DFT results

gas-phase reaction GaH2(NEt2) → GaH2(NHEt) + C2H4 by transition-state theory on PBE0-D3(BJ)//ωB97M-V (remark: not checked against measurements) → log10 of the high-pressure-limit unimolecular rate constant k∞ in s⁻¹ at 200 °C -18.6, log10 of the high-pressure-limit unimolecular rate constant k∞ in s⁻¹ at 300 °C -12.9, log10 of the high-pressure-limit unimolecular rate constant k∞ in s⁻¹ at 400 °C -8.9
Ge-doped antipolar orthorhombic Pbca Hf$_{0.5}$Zr$_{0.5}$O$_2$ with 6.25% of the cation sites occupied by Ge, epitaxial constraint: polar phase (111), biaxial strain +3%, orientation of lowest energy for this phase, 1 SQS, Hf$_{15}$Zr$_{15}$Ge$_2$O$_{64}$ by r²SCAN+rVV10 → crystal volume per cation-sublattice site 34.19 Å³, average in-plane stress (positive = tensile, negative = compressive) 10.2 GPa
bilayer of a-Al$_2$O$_3$ on top of a-InGaZn$_4$O$_7$, Zn atom (bonded to 4 O at 1.90 to 2.16 Å and 1 Zn at 2.69 Å; 4.4 Å from the defect's centre; 4.4 Å into the amorphous InGaZn4O7 from the interface) at C on O's site with added H (charge +4; spin moment 1 μB; 1.6 Å into the amorphous InGaZn4O7 from the interface) in a stack by PBEsol ΔSCF on HSE06 geometries (remark: atoms' shifts narrowly missed their lab check; one small model of the interface; includes a wider rearrangement of the stack; a lower structure may be missing) → zinc 2p chemical shift excluding final-state screening, referred to the average photoemission line inside the amorphous InGaZn$_4$O$_7$ film without the defect 1.07 eV, final-state shift ΔE$_{FS}$(Zn 2p) vs. the mean line inside a-InGaZn$_4$O$_7$ without the defect -0.18 eV
an isolated pair of neutral Li and Bi atoms, lowest electronic state found, spin-unrestricted by scalar-relativistic r²SCAN → 2M_S at R = 1.5 Å 0.00, 2M_S at R = 1.6 Å 2, 2M_S at R = 1.8 Å 2, 2M_S at R = 2 Å 2, 2M_S at R = 2.2 Å 2, 2M_S at R = 2.4 Å 2
cubic magnesium monoxide (MgO) in Fm$\bar{3}$m, cubic, complex formed by magnesium-site boron and magnesium-site boron, charge 0, C2 symmetry, local vibrational mode: the 2nd highest of 6, shared by the defect's B and B by DFT-r2SCAN (remark: its lab check passed, but had no case like this; the structure may be metastable in r2SCAN) → harmonic frequency shift Δω of the defect with a ¹⁰B–¹⁰B pair relative to ¹¹B–¹¹B 30.9 cm-1
Σ13(510) symmetric tilt grain boundary about the [001] axis in fcc gold by RPBE (remark: the same calculation in r2SCAN missed its lab check) → GB energy 0.342 J m⁻²
orthorhombic yttrium monosilicide (YSi) in Cmcm, orthorhombic, native yttrium interstitial, most stable open-site configuration found, dumbbells excluded by PBEsol + dilute-defect thermodynamics with r²SCAN vibrations (remark: not checked against measurements) → base-10 logarithm of the equilibrium number of defects per lattice site at 400 °C in the stoichiometric compound -44.1, log10 c$_{eq}$ (per lattice site) at 400 °C, Si-rich by 0.2 at.% -51.4, log10 c$_{eq}$ (per lattice site) at 400 °C, Y-rich by 0.2 at.% -30.2
OH adsorbed on α-cristobalite SiO$_2$(101) with 4.9 × 10¹⁴ single silanols per cm², molecular adsorbate, areal density 0.61 nm⁻² by r²SCAN+rVV10 → net charge of the adsorbed species by Bader partitioning -0.02 e, VL shift upon adsorption -0.07 eV, unsigned net spin moment of the adsorbate by Hirshfeld population analysis 0.95 Bohr magnetons
F occupying the oxygen site in a-InGaZnO$_4$ cooled from the melt at 270 K/ps, on the oxygen site formerly bound to gallium at 1.87 Å, zinc at 2.03 and 2.05 Å and indium at 2.26 Å by HISS (remark: a learned potential made the glass; not checked against measurements; one site in one model; includes a lasting rearrangement of the glass) → O vacancy filling energy relative to ½F$_2$ (q = 0 empty, q = +1 filled, E$_F$ at the CBM, negative if exothermic) -4.20 eV, O vacancy filling energy relative to ½F$_2$ (q = +2 empty, q = +1 filled, E$_F$ at the CBM, negative if exothermic) -4.46 eV
wurtzite ZnO with La on 8.33% of the cation sites and compensating vacancies on 4.17% of the cation sites, stress-free, one quasi-random Zn42La4O48 cell by r²SCAN+rVV10 (remark: not checked against measurements) → ε$_{11}$^S (static, ⊥ c) 12.47, static dielectric constant parallel to c at constant strain, ε$_∥$^S 11.01
amorphous In-Ga-Zn oxide (In:Ga:Zn = 1:2:1), O atom (neighbours Ga at 1.85 Å (which has 4 O), Ga at 1.99 Å (5 O), In at 2.24 Å (6 O), In at 2.47 Å (6 O); 2.54 Å from the defect) at an O vacancy (charge +2; the missing O was bonded to 1 In and 2 Ga; nearest metals Ga at 2.1 Å, In at 2.4 Å, Ga at 2.5 Å, Ga at 3.2 Å and Ga at 3.4 Å), 1 eV broadening, energy scale calibrated to ZnO's measured peak by r²SCAN with a full core hole (remark: not checked against measurements; a learned potential made the glass) → O K-edge XANES peak height (absolute cross section, peak 1 of 2) 1.17 Mb, O K-edge XANES peak height (absolute cross section, 2nd of 2 peaks) 0.74 Mb
hexagonal La-Rh-In compound LaRhIn in P$\bar{6}$2m, hexagonal, crystal structure from r2SCAN by LAK + Boltzmann transport with a constant relaxation time (remark: the same calculation in r2SCAN missed its lab check on Hall coefficients for a constant mean free path; a component's sign depends on the scattering that is assumed) → ordinary Hall coefficient for B ∥ a and ω$_{cτ}$ ≪ 1 at 295 K (R$_H$ < 0 for electrons) -2.57 ×10⁻¹⁰ m³/C, low-field ordinary Hall coeff. (295 K, B ∥ c, n-type negative) -4.62 ×10⁻¹⁰ m³/C, directionally averaged low-field Hall coefficient R$_0$ at T = 295 K -3.25 ×10⁻¹⁰ m³/C
H adatom on the Rh(111) surface with an initial H areal density of 5.1 nm⁻², 1.57 nm² surface supercell by rev-vdW-DF2 (remark: this method missed its lab check on clean surfaces; the clean surface's cell may differ in width) → adsorption energy difference from the bare surface (positive if weaker) 0.02 eV
pair of neutral S and Pt atoms in vacuum, pair energy minus the sum of the isolated-atom energies, lowest state found by scalar-relativistic CCSD(T) (remark: not checked against measurements; lacks spin-orbit coupling, which matters here) → interaction energy at a separation of 1.6 Å 1.784 eV, interaction energy at a separation of 1.8 Å -2.941 eV, interaction energy at a separation of 2 Å -4.139 eV
bare Cu(111), RuO4 adsorbed on a full inhibitor layer of ethanethiol (bound by EtSH → C2H5S* + ½ H2; 6.1 per nm²), 1.48 nm² cell by r²SCAN+rVV10 (remark: the adsorbed precursor is ionized, so this holds only at about one per cell) → nearest-neighbour distance from the molecule's O to inhibitor H 2.44 Å, z-position of the precursor Ru relative to the top heavy atom of the undisturbed layer 2.3 Å, net Bader charge of the adsorbed molecule -0.60 e
a free-standing (100) film of 8 cation layers cut from tetragonal (P42/nmc) ZrO2, indexed on a 3.6 × 3.6 × 5.2 Å cell, with 3 × (O replaced by NH) on each face per 37 Å² cell by one-shot HSE06 on r²SCAN+rVV10 orbitals and geometries (remark: not checked against measurements; it may have no barrier to the lower form; sensitive to the arrangement of H; only metastable; the k-mesh can miss a band edge) → surface ionization potential on the side where the vacuum level lies higher 5.45 eV, IE (lower-E$_{vac}$ face) 5.36 eV, higher-vacuum-level-side electron affinity 0.80 eV, electron affinity (EA) on the lower-vacuum-level side 0.72 eV, calculated energy gap (counting any surface states) 4.65 eV
amorphous In-Ga-Zn oxide (In:Ga:Zn = 1:1:4), O atom (bonded to 1 In, 1 Ga and 1 Zn; 2.60 Å from the defect) at an O vacancy (charge 0; the missing O was bonded to 1 In, 1 Ga and 1 Zn; nearest metals Ga at 1.4 Å, In at 1.8 Å, Zn at 2.5 Å, In at 3.5 Å and In at 3.5 Å) by LAK on r²SCAN geometries (remark: such values missed their lab check; a learned potential made the glass) → ¹⁷O quadrupole coupling constant (C_Q) 3.82 MHz
amorphous ternary oxide containing gallium and zinc in a mole ratio of 2 to 1, O atom (bonded to 2 Ga and 1 Zn; 2.42 Å from the defect) at an O vacancy holding one H (charge -1; as H on metal; the missing O was bonded to 2 Ga and 1 Zn; nearest metals Ga at 1.3 Å, Ga at 2.0 Å, Zn at 2.1 Å, Ga at 3.1 Å and Ga at 3.3 Å) by HSE06 on r²SCAN geometries (remark: such values missed their lab check; a learned potential made the glass; metals trap two of the electrons, and in HSE06 such forms are almost never as stable as charge +1) → ¹⁷O quadrupole coupling constant (C_Q) 4.42 MHz
C40 VSi2 in P6222, (11-20) top surface, current along [0001], single crystal with fully diffuse surfaces by r²SCAN + a Boltzmann size-effect model (remark: not checked against measurements; its bulk resistivity comes from a calculation that missed its lab check) → resistivity of a 5 nm wide square wire at 295 K 50.9 uOhm cm, resistivity of a 10 nm wide square wire at 295 K 41.5 uOhm cm, resistivity of a 20 nm wide square wire at 295 K 37.3 uOhm cm
polar orthorhombic HfO$_2$ (space group 29) with cation-site Sc at 6.25% and compensating O vacancies on 1.56% of the O sublattice, biaxially strained (-3%) (001) film, one Hf$_{30}$Sc$_2$O$_{63}$ special quasi-random supercell, monodomain state, direction 1 the long axis and direction 3 the polar axis, with P measured from fluorite by DFT-PBEsol (remark: not checked against measurements) → elastic modulus C11 464 GPa, elastic modulus C22 396 GPa, elastic modulus C33 434 GPa, elastic modulus C23 163 GPa, elastic modulus C13 152 GPa, elastic modulus C12 219 GPa
Al(CH$_2$CHCH$_2$)(CH$_3$)* → Al(CH$_3$)* + CH$_2$CHCH$_2$* on Al/Ni-terminated NiAl(110) by RPBE//rev-vdW-DF2 (remark: no saddle was found on the path) → forward barrier on the proposed reaction coordinate, measured from the adsorbed reactant 0.46 eV
gaseous BCl2(NCO), name: dichloro(isocyanato)borane by PBE0-D3(BJ)//ωB97X-D3(BJ) (remark: not checked against measurements) → ionization energy without geometry relaxation 11.18 eV, AIE 11.02 eV, adiabatic electron affinity (EA_a) 0.64 eV, vertical detachment energy of the anion 1.78 eV
decomposition of surface-bound cyclo[CH(SiH$_3$)CHCHCHCH] to surface cyclopentadienyl and surface SiH$_3$ on CoSi$_2$(111) terminated by Si by harmonic transition-state theory on r²SCAN+rVV10//rev-vdW-DF2 (remark: the same calculation in rev-vdW-DF2 missed its lab check on barriers) → log10 of the rate constant of the forward reaction in s⁻¹ at 200 °C 1.1, log10 of the rate constant of the forward reaction in s⁻¹ at 300 °C 3.3, log10 of the rate constant of the forward reaction in s⁻¹ at 400 °C 4.8, log10(k$_{rev}$/s⁻¹) at 300 °C, per site at unit coverages -5.4, log10 γ at 300 °C, γ = reaction probability per gas-surface collision -6.9
pair of neutral Mn and As atoms in vacuum, lowest of the calculated electronic states by scalar-relativistic r²SCAN → highest occupied orbital eigenvalue ε$_H$ at 0.25 Å -4.11 eV, highest occupied orbital eigenvalue ε$_H$ at 0.3 Å -4.01 eV, highest occupied orbital eigenvalue ε$_H$ at 0.35 Å -4.15 eV, highest occupied orbital eigenvalue ε$_H$ at 0.4 Å -5.24 eV, highest occupied orbital eigenvalue ε$_H$ at 0.45 Å -5.26 eV, highest occupied orbital eigenvalue ε$_H$ at 0.5 Å -5.19 eV